DFT results

Calculations on Bi4V2O11 (Cm) with r2SCAN yield a cell volume per atom of 14.2 Å^3/atom.